Computed values

Crystal & Symmetry & System & Functional & Remark & Ionization potential [eV] & experiment \\
\hline
2H-SnS2 & P-3m1 & sheet, 2 layers & PBE+D3(BJ) & - & 6.73 & SnS2 (P-3m1): ionisation energy 6.44 eV (single crystal, 300 K, slight surface contamination, possible band bending, XPS) \\
MnHgSeTe(11-20) surface & P3m1, no. 156 & 8.8 Å thick layer & LDA & not the ground state & 4.95 & - \\
GaAl2P3(100) surface & Imm2, no. 44 & 3.9 Å thick layer & HSE06@PBE & - & 6.39 & - \\
α-quartz GeO2 & P3221 & (0001) surface, 9.6 Å film & PBE & - & 8.26 & - \\
3C-AlN(110) surface & - & 7.8 Å thick layer & HSE06 & - & 6.33 & AlN (P63mc): ionisation energy 9.5 eV (air-exposed epitaxial film, unchanged after sputter and anneal, synchrotron ARUPS) \\
ScInO3(0001) surface & R-3, no. 148 & 14.4 Å thick layer & LDA & - & 6.56 & - \\
Ge6Te5S & - & 2D sheet & PBE & - & 4.33 & - \\
Ta2O5(010) surface & Cmmm, no. 65 & 19.5 Å thick layer & PBE0@PBE & - & 7.21 & - \\